Relaxed structures from a DFT study of the reaction H(g) + SiH2Cl* → SiH2* + HCl(g) (abstraction by a radical) at a surface C atom on otherwise H-covered diamond(111)

They can include metastable forms and reference structures, such as a clean host or a free molecule. Learned potentials proposed many of the starting structures, and made any amorphous part.

A slab (C96ClH33Si), relaxed in r2SCAN+rVV10 with the first 48 atoms held:
131
Lattice="10.0618 0 0 -5.0309 8.7138 0 0 0 25" pbc="T T F"
H 1.258 0.726 6
H 3.773 0.726 6
H 6.289 0.726 6
H 8.804 0.726 6
H 0 2.905 6
H 2.515 2.905 6
H 5.031 2.905 6
H 7.546 2.905 6
H -1.258 5.083 6
H 1.258 5.083 6
H 3.773 5.083 6
H 6.289 5.083 6
H -2.515 7.261 6
H 0 7.261 6
H 2.515 7.261 6
H 5.031 7.261 6
C 1.258 0.726 7.08
C 3.773 0.726 7.08
C 6.289 0.726 7.08
C 8.804 0.726 7.08
C 0 2.905 7.08
C 2.515 2.905 7.08
C 5.031 2.905 7.08
C 7.546 2.905 7.08
C -1.258 5.083 7.08
C 1.258 5.083 7.08
C 3.773 5.083 7.08
C 6.289 5.083 7.08
C -2.515 7.261 7.08
C 0 7.261 7.08
C 2.515 7.261 7.08
C 5.031 7.261 7.08
C 0 0 7.594
C 2.515 0 7.594
C 5.031 0 7.594
C 7.546 0 7.594
C -1.258 2.179 7.594
C 1.258 2.179 7.594
C 3.773 2.179 7.594
C 6.289 2.179 7.594
C -2.515 4.357 7.594
C 0 4.357 7.594
C 2.515 4.357 7.594
C 5.031 4.357 7.594
C -3.773 6.535 7.594
C -1.258 6.535 7.594
C 1.258 6.535 7.594
C 3.773 6.535 7.594
C 0 0 9.132
C 2.515 0.001 9.137
C 5.031 0 9.132
C 7.546 0 9.133
C -1.258 2.178 9.133
C 1.259 2.179 9.139
C 3.772 2.179 9.139
C 6.289 2.179 9.132
C -2.516 4.357 9.13
C 0.001 4.356 9.136
C 2.515 4.356 9.139
C 5.03 4.356 9.136
C -3.773 6.535 9.129
C -1.258 6.535 9.129
C 1.258 6.535 9.132
C 3.773 6.535 9.132
C 0 1.452 9.647
C 5.031 1.452 9.647
C 7.546 1.452 9.645
C -1.259 3.631 9.643
C 6.289 3.631 9.643
C -2.516 5.809 9.642
C -0.001 5.81 9.642
C 2.515 5.81 9.646
C 5.032 5.81 9.642
C -3.774 7.986 9.642
C -1.257 7.986 9.642
C 1.258 7.988 9.645
C 3.773 7.988 9.645
C 2.515 1.458 9.658
C 1.262 3.628 9.657
C 3.769 3.628 9.657
C 2.516 1.449 11.221
C -0.003 1.451 11.193
C 5.034 1.451 11.193
C 7.546 1.453 11.192
C -1.261 3.633 11.185
C 1.254 3.634 11.217
C 3.776 3.634 11.217
C 6.292 3.632 11.186
C -2.515 5.809 11.189
C -0.003 5.812 11.183
C 2.515 5.812 11.192
C 5.034 5.812 11.182
C -3.774 7.983 11.184
C -1.257 7.983 11.183
C 1.258 7.987 11.192
C 3.773 7.987 11.192
C 1.252 0.714 11.679
C 3.78 0.713 11.678
C 6.29 0.726 11.68
C 8.803 0.726 11.68
C -0.012 2.907 11.679
C 5.041 2.906 11.681
C 7.546 2.906 11.676
C -1.258 5.084 11.674
C 1.25 5.093 11.678
C 3.781 5.094 11.677
C 6.289 5.084 11.675
C -2.515 7.26 11.673
C -0.001 7.26 11.675
C 2.515 7.262 11.681
C 5.032 7.26 11.675
C 2.515 2.914 11.76
H 1.227 0.671 12.777
H 3.806 0.669 12.775
H 6.289 0.725 12.784
H 8.804 0.725 12.784
H -0.052 2.91 12.778
H 5.079 2.909 12.781
H 7.547 2.911 12.78
H -1.255 5.082 12.778
H 1.229 5.125 12.775
H 3.804 5.127 12.772
H 6.285 5.084 12.779
H -2.515 7.263 12.778
H -0.005 7.257 12.779
H 2.515 7.26 12.784
H 5.035 7.256 12.779
Si 2.509 2.81 13.728
H 1.298 2.149 14.252
H 3.665 2.062 14.257
Cl 2.569 4.552 14.879

A slab (C96ClH34Si, net moment 1 μB), relaxed in r2SCAN+rVV10 with the first 48 atoms held:
132
Lattice="10.0618 0 0 -5.0309 8.7138 0 0 0 25" pbc="T T F"
H 1.258 0.726 6
H 3.773 0.726 6
H 6.289 0.726 6
H 8.804 0.726 6
H 0 2.905 6
H 2.515 2.905 6
H 5.031 2.905 6
H 7.546 2.905 6
H -1.258 5.083 6
H 1.258 5.083 6
H 3.773 5.083 6
H 6.289 5.083 6
H -2.515 7.261 6
H 0 7.261 6
H 2.515 7.261 6
H 5.031 7.261 6
C 1.258 0.726 7.08
C 3.773 0.726 7.08
C 6.289 0.726 7.08
C 8.804 0.726 7.08
C 0 2.905 7.08
C 2.515 2.905 7.08
C 5.031 2.905 7.08
C 7.546 2.905 7.08
C -1.258 5.083 7.08
C 1.258 5.083 7.08
C 3.773 5.083 7.08
C 6.289 5.083 7.08
C -2.515 7.261 7.08
C 0 7.261 7.08
C 2.515 7.261 7.08
C 5.031 7.261 7.08
C 0 0 7.594
C 2.515 0 7.594
C 5.031 0 7.594
C 7.546 0 7.594
C -1.258 2.179 7.594
C 1.258 2.179 7.594
C 3.773 2.179 7.594
C 6.289 2.179 7.594
C -2.515 4.357 7.594
C 0 4.357 7.594
C 2.515 4.357 7.594
C 5.031 4.357 7.594
C -3.773 6.535 7.594
C -1.258 6.535 7.594
C 1.258 6.535 7.594
C 3.773 6.535 7.594
C 0 0 9.132
C 2.515 0.002 9.137
C 5.031 0 9.132
C 7.546 0 9.133
C -1.258 2.179 9.132
C 1.259 2.179 9.139
C 3.772 2.179 9.139
C 6.289 2.178 9.132
C -2.516 4.357 9.13
C 0.001 4.356 9.136
C 2.515 4.356 9.139
C 5.03 4.356 9.136
C -3.773 6.535 9.129
C -1.258 6.535 9.129
C 1.258 6.535 9.132
C 3.773 6.535 9.132
C 0 1.452 9.647
C 5.031 1.452 9.646
C 7.546 1.452 9.645
C -1.259 3.631 9.643
C 6.289 3.631 9.643
C -2.515 5.809 9.642
C -0.001 5.81 9.642
C 2.515 5.81 9.646
C 5.032 5.81 9.642
C -3.773 7.986 9.642
C -1.258 7.986 9.642
C 1.258 7.988 9.645
C 3.773 7.988 9.645
C 2.515 1.458 9.658
C 1.262 3.628 9.657
C 3.769 3.628 9.657
C 2.516 1.449 11.22
C -0.003 1.451 11.192
C 5.034 1.451 11.192
C 7.546 1.452 11.192
C -1.261 3.633 11.185
C 1.254 3.634 11.216
C 3.776 3.634 11.217
C 6.292 3.632 11.186
C -2.515 5.809 11.189
C -0.003 5.812 11.183
C 2.515 5.812 11.191
C 5.034 5.812 11.183
C -3.774 7.983 11.183
C -1.257 7.983 11.183
C 1.258 7.987 11.192
C 3.773 7.987 11.192
C 1.252 0.714 11.679
C 3.78 0.713 11.678
C 6.29 0.725 11.68
C 8.803 0.725 11.68
C -0.012 2.907 11.68
C 5.042 2.907 11.68
C 7.546 2.906 11.676
C -1.258 5.084 11.675
C 1.25 5.093 11.678
C 3.781 5.093 11.677
C 6.289 5.084 11.675
C -2.515 7.26 11.674
C -0.001 7.26 11.675
C 2.515 7.262 11.681
C 5.032 7.26 11.675
C 2.515 2.914 11.759
H 1.226 0.671 12.776
H 3.805 0.671 12.775
H 6.29 0.726 12.784
H 8.803 0.725 12.784
H -0.051 2.909 12.779
H 5.08 2.909 12.78
H 7.547 2.91 12.78
H -1.254 5.083 12.779
H 1.229 5.125 12.774
H 3.803 5.126 12.773
H 6.285 5.084 12.778
H -2.515 7.264 12.778
H -0.005 7.257 12.779
H 2.515 7.26 12.784
H 5.035 7.256 12.779
Si 2.512 2.807 13.728
H 1.316 2.121 14.254
H 3.685 2.085 14.256
Cl 2.535 4.55 14.881
H 2.489 6.934 16.42

A slab (C96ClH34Si, net moment 1 μB), relaxed in r2SCAN+rVV10 with the first 48 atoms held:
132
Lattice="10.0618 0 0 -5.0309 8.7138 0 0 0 25" pbc="T T F"
H 1.258 0.726 6
H 3.773 0.726 6
H 6.289 0.726 6
H 8.804 0.726 6
H 0 2.905 6
H 2.515 2.905 6
H 5.031 2.905 6
H 7.546 2.905 6
H -1.258 5.083 6
H 1.258 5.083 6
H 3.773 5.083 6
H 6.289 5.083 6
H -2.515 7.261 6
H 0 7.261 6
H 2.515 7.261 6
H 5.031 7.261 6
C 1.258 0.726 7.08
C 3.773 0.726 7.08
C 6.289 0.726 7.08
C 8.804 0.726 7.08
C 0 2.905 7.08
C 2.515 2.905 7.08
C 5.031 2.905 7.08
C 7.546 2.905 7.08
C -1.258 5.083 7.08
C 1.258 5.083 7.08
C 3.773 5.083 7.08
C 6.289 5.083 7.08
C -2.515 7.261 7.08
C 0 7.261 7.08
C 2.515 7.261 7.08
C 5.031 7.261 7.08
C 0 0 7.594
C 2.515 0 7.594
C 5.031 0 7.594
C 7.546 0 7.594
C -1.258 2.179 7.594
C 1.258 2.179 7.594
C 3.773 2.179 7.594
C 6.289 2.179 7.594
C -2.515 4.357 7.594
C 0 4.357 7.594
C 2.515 4.357 7.594
C 5.031 4.357 7.594
C -3.773 6.535 7.594
C -1.258 6.535 7.594
C 1.258 6.535 7.594
C 3.773 6.535 7.594
C 0 0 9.132
C 2.515 0.001 9.137
C 5.031 0 9.132
C 7.546 0 9.133
C -1.258 2.178 9.133
C 1.259 2.179 9.139
C 3.772 2.179 9.139
C 6.289 2.178 9.132
C -2.516 4.357 9.13
C 0.001 4.356 9.136
C 2.515 4.356 9.139
C 5.03 4.356 9.136
C -3.773 6.535 9.129
C -1.258 6.535 9.129
C 1.258 6.535 9.132
C 3.773 6.535 9.132
C -0.001 1.452 9.647
C 5.031 1.452 9.647
C 7.546 1.452 9.645
C -1.259 3.631 9.643
C 6.29 3.631 9.643
C -2.516 5.809 9.642
C -0.001 5.81 9.642
C 2.515 5.81 9.646
C 5.032 5.81 9.642
C -3.774 7.986 9.642
C -1.258 7.986 9.642
C 1.258 7.988 9.645
C 3.773 7.988 9.645
C 2.515 1.458 9.658
C 1.262 3.628 9.657
C 3.769 3.628 9.657
C 2.516 1.449 11.221
C -0.003 1.451 11.193
C 5.034 1.451 11.193
C 7.546 1.453 11.192
C -1.261 3.633 11.185
C 1.254 3.634 11.217
C 3.776 3.634 11.217
C 6.292 3.632 11.186
C -2.515 5.809 11.189
C -0.003 5.812 11.183
C 2.515 5.812 11.192
C 5.034 5.812 11.183
C -3.774 7.983 11.184
C -1.257 7.983 11.183
C 1.258 7.987 11.192
C 3.773 7.987 11.192
C 1.252 0.713 11.679
C 3.78 0.713 11.678
C 6.29 0.725 11.68
C 8.803 0.726 11.681
C -0.011 2.907 11.68
C 5.042 2.906 11.68
C 7.546 2.906 11.676
C -1.258 5.084 11.674
C 1.25 5.093 11.677
C 3.781 5.093 11.677
C 6.289 5.084 11.675
C -2.515 7.26 11.674
C -0.001 7.26 11.675
C 2.515 7.262 11.681
C 5.032 7.26 11.675
C 2.515 2.914 11.759
H 1.226 0.671 12.777
H 3.805 0.67 12.776
H 6.289 0.725 12.784
H 8.804 0.725 12.785
H -0.051 2.91 12.779
H 5.08 2.909 12.78
H 7.546 2.911 12.78
H -1.255 5.083 12.779
H 1.228 5.125 12.774
H 3.804 5.127 12.773
H 6.285 5.084 12.779
H -2.515 7.263 12.778
H -0.005 7.257 12.779
H 2.515 7.26 12.785
H 5.035 7.256 12.779
Si 2.513 2.811 13.728
H 1.318 2.126 14.256
H 3.687 2.091 14.257
Cl 2.535 4.558 14.876
H 3.405 5.23 17.632

A slab (C96H33Si, net moment 1 μB), relaxed in r2SCAN+rVV10 with the first 48 atoms held:
130
Lattice="10.0618 0 0 -5.0309 8.7138 0 0 0 25" pbc="T T F"
H 1.258 0.726 6
H 3.773 0.726 6
H 6.289 0.726 6
H 8.804 0.726 6
H 0 2.905 6
H 2.515 2.905 6
H 5.031 2.905 6
H 7.546 2.905 6
H -1.258 5.083 6
H 1.258 5.083 6
H 3.773 5.083 6
H 6.289 5.083 6
H -2.515 7.261 6
H 0 7.261 6
H 2.515 7.261 6
H 5.031 7.261 6
C 1.258 0.726 7.08
C 3.773 0.726 7.08
C 6.289 0.726 7.08
C 8.804 0.726 7.08
C 0 2.905 7.08
C 2.515 2.905 7.08
C 5.031 2.905 7.08
C 7.546 2.905 7.08
C -1.258 5.083 7.08
C 1.258 5.083 7.08
C 3.773 5.083 7.08
C 6.289 5.083 7.08
C -2.515 7.261 7.08
C 0 7.261 7.08
C 2.515 7.261 7.08
C 5.031 7.261 7.08
C 0 0 7.594
C 2.515 0 7.594
C 5.031 0 7.594
C 7.546 0 7.594
C -1.258 2.179 7.594
C 1.258 2.179 7.594
C 3.773 2.179 7.594
C 6.289 2.179 7.594
C -2.515 4.357 7.594
C 0 4.357 7.594
C 2.515 4.357 7.594
C 5.031 4.357 7.594
C -3.773 6.535 7.594
C -1.258 6.535 7.594
C 1.258 6.535 7.594
C 3.773 6.535 7.594
C 0 0 9.133
C 2.515 0.001 9.136
C 5.031 0 9.133
C 7.546 0 9.133
C -1.258 2.178 9.132
C 1.259 2.179 9.137
C 3.772 2.179 9.138
C 6.289 2.178 9.132
C -2.515 4.358 9.13
C 0.001 4.357 9.135
C 2.516 4.356 9.137
C 5.03 4.356 9.135
C -3.773 6.535 9.131
C -1.258 6.536 9.131
C 1.258 6.536 9.133
C 3.773 6.535 9.133
C 0 1.452 9.646
C 5.031 1.452 9.646
C 7.546 1.452 9.645
C -1.259 3.631 9.643
C 6.29 3.631 9.643
C -2.515 5.809 9.644
C -0.001 5.81 9.644
C 2.516 5.809 9.645
C 5.031 5.809 9.644
C -3.773 7.987 9.644
C -1.258 7.987 9.644
C 1.258 7.988 9.645
C 3.773 7.988 9.645
C 2.515 1.457 9.655
C 1.261 3.629 9.653
C 3.77 3.629 9.654
C 2.515 1.45 11.214
C -0.002 1.451 11.192
C 5.033 1.452 11.192
C 7.546 1.452 11.192
C -1.26 3.632 11.186
C 1.256 3.632 11.209
C 3.775 3.631 11.211
C 6.292 3.632 11.185
C -2.515 5.81 11.191
C -0.002 5.811 11.188
C 2.515 5.811 11.192
C 5.033 5.811 11.189
C -3.774 7.985 11.187
C -1.257 7.986 11.189
C 1.258 7.988 11.193
C 3.773 7.988 11.192
C 1.254 0.717 11.68
C 3.777 0.719 11.681
C 6.289 0.726 11.68
C 8.803 0.726 11.68
C -0.009 2.906 11.678
C 2.515 2.906 11.743
C 5.042 2.906 11.677
C 7.547 2.906 11.676
C -1.258 5.083 11.677
C 1.253 5.09 11.676
C 3.778 5.09 11.678
C 6.29 5.083 11.676
C -2.516 7.261 11.677
C -0.001 7.261 11.678
C 2.515 7.262 11.68
C 5.032 7.261 11.677
H 1.24 0.694 12.78
H 3.79 0.7 12.783
H 6.289 0.727 12.784
H 8.804 0.726 12.784
H -0.04 2.907 12.778
H 5.076 2.905 12.775
H 7.546 2.91 12.78
H -1.257 5.081 12.781
H 1.249 5.105 12.782
H 3.782 5.108 12.784
H 6.288 5.08 12.78
H -2.517 7.265 12.781
H -0.003 7.26 12.782
H 2.515 7.261 12.784
H 5.034 7.26 12.781
Si 2.505 2.992 13.701
H 1.38 2.277 14.359
H 3.743 2.504 14.364
